Crystal	Symmetry	Functional	Calculated band gap [eV]
MnGeTe3	R-3, No. 148	r2SCAN+rVV10	0.00
RbCuZnS2	I-4m2, No. 119	HSEsol	2.46
Cs2In3	I4/mmm, No. 139	hybrid DFT (HSE06)	0.18
Sr6NiCdSn	Immm, No. 71	DFT (r2SCAN)	0.00